First-principles data

crystal & case & theory & remark & result \\
\hline
zinc-blende SiGe & zirconium at an interstitial site (Zr_i), an ordered alloy, in the lowest form on its migration path & PBEsol & not checked against measurements & defect relaxation volume for q = 0 14.8 Å3 \\
amorphous In-Ga-Zn-O (In:Ga:Zn = 1:3:6) & O atom (neighbours Ga at 1.90 Å (which has 3 O), Ga at 1.91 Å (4 O), Zn at 2.03 Å (4 O), Zn at 2.36 Å (4 O); 2.59 Å from the defect) at an O vacancy (charge +1; the missing O was bonded to 2 Ga and 1 Zn; nearest metals Ga at 1.7 Å, Ga at 1.7 Å, Zn at 2.0 Å, Zn at 3.1 Å and Zn at 3.5 Å) & r²SCAN & a learned potential made the glass; this form is never the stable one in HSE06 & atomic s spin population ρ_s in the PAW sphere 0.009 electrons; l = 1 projected spin population in the atom's PAW augmentation sphere 0.039 electrons \\
reaction of AlCl3 with SiH2Cl2 to form Al(SiHCl2)Cl2 and HCl in the gas phase & - & transition-state theory with Eckart tunneling on PW6B95-D3(BJ)//ωB97X-D3(BJ) & not checked against measurements & log10 of the bimolecular rate constant in cm³/(molecule·s) at 100 °C (high-pressure limit) -36.3; log10 of the bimolecular rate constant in cm³/(molecule·s) at 200 °C (high-pressure limit) -31.7; log10 of the bimolecular rate constant in cm³/(molecule·s) at 300 °C (high-pressure limit) -28.6; log10 of the bimolecular rate constant in cm³/(molecule·s) at 400 °C (high-pressure limit) -26.5 \\
amorphous Al2O3 with 7.2 OH per nm² & reaction Ru(tmm)(CO)3 → Ru(tmm)(CO)2* + CO (Ru(tmm)(CO)3 = tricarbonyl(trimethylenemethane)ruthenium) at a full inhibitor layer of acetylacetone (enol) (bound by Hacac + OH* → C5H7O2* + H2O; 3.6 per nm²), 1.11 nm² cell, gas at 10 Pa & transition-state theory on HSE06-D3(BJ)//r2SCAN+rVV10 & not checked against measurements; a higher saddle may lie on the way; a surface atom is drawn up, over an unknown barrier; an unconfirmed saddle; one patch of a glass that a learned potential made; the slab has a lower form; with estimated vibrations & log10 of the site-normalized net reaction rate in s⁻¹ at 150 °C, with competing channels neglected -29.1; log10 of the site-normalized net reaction rate in s⁻¹ at 250 °C, with competing channels neglected -23.6; log10 of the site-normalized net reaction rate in s⁻¹ at 350 °C, with competing channels neglected -19.9 \\
the gas-phase dissociative ionization e⁻ + SnFI3 → SnFI2⁺ + I + 2 e⁻ & - & ωB97M-V//ωB97X-D3(BJ) & not checked against measurements & thermochemical threshold at 0 K 10.46 eV \\
clean (111) surface of copper & CF3COOH adsorbed, 0.88 nm² cell & optB88-vdW//r2SCAN+rVV10 & not checked against measurements & adsorption energy for molecular (undissociated) adsorption, negative if favorable -0.46 eV \\
clean (0001) surface of cobalt & reaction SiMe3(NMe2) → C5H14NSi* + H* (by C-H scission; SiMe3(NMe2) = (dimethylamino)trimethylsilane), 0.84 nm² cell, gas at 10 Pa & transition-state theory on rev-vdW-DF2//r2SCAN+rVV10 & this method missed its lab check on sticking probabilities; assumes that the H is carried off & log10 of the site-normalized net reaction rate in s⁻¹ at 150 °C, with competing channels neglected 3.8; log10 of the site-normalized net reaction rate in s⁻¹ at 250 °C, with competing channels neglected 3.0; log10 of the site-normalized net reaction rate in s⁻¹ at 350 °C, with competing channels neglected 2.5; log10 of the site-normalized net reaction rate in s⁻¹ at 450 °C, with competing channels neglected 2.1 \\
in-layer Si interstitial defect in free-standing ML 2H-MoSe2 & - & HSE06 & the same atoms are lower as another defect; such sites, shapes and spins missed their lab check & net spin magnetic moment (q = -1) 1 Bohr magnetons; nearest-neighbor Si–Mo distance in charge state -1 2.28 Å; Bader charge of Si for the defect in charge state -1 1.69 e \\